DFT results

When the gas-phase electron–SeBr₂ collision process yielding the SeBr⁺ fragment ion, a neutral Br atom and 2 free electrons is calculated with CCSD(T)//ωB97X-D3(BJ) (remark: not checked against measurements), the reaction threshold energy from thermochemistry at 0 K is 11.06 eV.
When the gas-phase ion-pair formation e⁻ + ZnMe(OSiMe3) → Zn(OSiMe3)⁺ (rearranged) + CH3⁻ + e⁻ is calculated with r2SCAN-D4//ωB97X-D3(BJ) (remark: not checked against measurements), the reaction threshold energy from thermochemistry at 0 K is 9.33 eV.
When the gas-phase ion-pair dissociation e⁻ + TeOCl → TeCl⁺ + O⁻ + e⁻ is calculated with CCSD(T)//ωB97X-D3(BJ) (remark: not checked against measurements), the reaction threshold energy from thermochemistry at 0 K is 11.09 eV.
When the gas-phase dissociative ionization e⁻ + SnMeEt → SnEt + CH3⁺ + 2 e⁻ is calculated with CCSD(T)//ωB97X-D3(BJ) (remark: not checked against measurements), the reaction threshold energy from thermochemistry at 0 K is 12.18 eV.
We ran r2SCAN-D4//ωB97X-D3(BJ) on the gas-phase dissociative electron attachment e⁻ + InH2(NHMe) → InH2⁻ + NHMe (remark: not checked against measurements) and found that its reaction threshold energy from thermochemistry at 0 K is 1.42 eV.
When dissociative electron attachment to gas-phase Sb(SiH₃)₃ producing Sb(SiH₃)₂⁻ and SiH₃ is calculated with ωB97M-V//ωB97X-D3(BJ) (remark: not checked against measurements), the reaction threshold energy from thermochemistry at 0 K is 0.51 eV.
When the gas-phase dissociative ionization e⁻ + SnMe(NMe2)3 → SnMe(NMe2)2 + NMe2⁺ + 2 e⁻ is calculated with PBE0-D3(BJ)//ωB97X-D3(BJ) (remark: not checked against measurements; a ground state's spin is unsure; the ion is taken intact, though it has a lower isomer), the reaction threshold energy from thermochemistry at 0 K is 11.03 eV.
When the gas-phase dissociative ionization e⁻ + SiH2(NsBu2) → SiH2⁺ + NsBu2 + 2 e⁻ is calculated with B2GP-PLYP-D3(BJ)//ωB97X-D3(BJ) (remark: not checked against measurements), the reaction threshold energy from thermochemistry at 0 K is 11.86 eV.